GGA-PBE run on TmNi3BeB (P6/mmm) finished: bulk modulus K = 154 GPa
HSE run on BaCoO2 (P3121) finished: calculated direct band gap = 2.61 eV
GGA-PBE run on Zr2PdAu3Zn2 (P4/nmm) finished: density = 11.77 g/cm^3, cohesive energy (E_coh) = 3.96 eV atom⁻¹, DOS at E_F = 0.61 per eV per atom
r²SCAN run on CsLuMnS3 (Cmcm) finished: magnetization M = 0.00 μB per atom
r²SCAN run on Pt3Cd (I4/mmm) finished: enthalpy of formation = -0.19 eV atom⁻¹
HSE run on CsRbTe2 (P-62m) finished: calculated E_g = 1.29 eV
DD-r2SCANH with spin-orbit coupling run on Cs2TlAlH6 (Fm-3m) finished: calculated E_g = 2.21 eV
r²SCAN run on Zr3Si (Pm-3n) finished: largest site-resolved magnetic moment = 0.11 Bohr magnetons, saturation magnetisation μ_0M_s = 0.10 T, magnitude of the spin polarisation of the Fermi-level density of states = 9 %